{"formula": "HfSnO3", "sg": "No. 148", "xc": "r2SCAN+rVV10", "bulk modulus [GPa]": 41}
{"formula": "Ti8Ta24CuHg7", "sg": "No. 99", "xc": "DFT-r2SCAN", "bulk modulus [GPa]": 155}
{"formula": "Co3ZnGe4", "sg": "No. 166", "xc": "DFT-r2SCAN", "bulk modulus [GPa]": 143}
{"formula": "Mn2Fe3As4", "sg": "No. 84", "xc": "DFT-r2SCAN", "bulk modulus [GPa]": 68}
{"formula": "BaAc5Sb2Te3S", "sg": "No. 123", "xc": "r2SCAN+rVV10", "bulk modulus [GPa]": 55}
{"formula": "In2Zr6C3S6", "sg": "P-31m", "xc": "DFT-r2SCAN", "bulk modulus [GPa]": 64}
{"formula": "Ga5Al3SiO14", "sg": "No. 8", "xc": "DFT-r2SCAN", "bulk modulus [GPa]": 194}
{"formula": "InAlI3", "sg": "No. 14", "xc": "DFT-r2SCAN", "bulk modulus [GPa]": 9}
{"formula": "AlV2O2(BO3)", "sg": "No. 55", "xc": "r2SCAN+U", "bulk modulus [GPa]": 189}
{"formula": "La2Se2S", "sg": "No. 62", "xc": "r2SCAN+rVV10", "bulk modulus [GPa]": 69}
{"formula": "MgNi6SnN2", "sg": "No. 225", "xc": "DFT-r2SCAN", "bulk modulus [GPa]": 196}
{"formula": "KSrSc6Au8Ge8", "sg": "No. 156", "xc": "DFT-r2SCAN", "bulk modulus [GPa]": 78}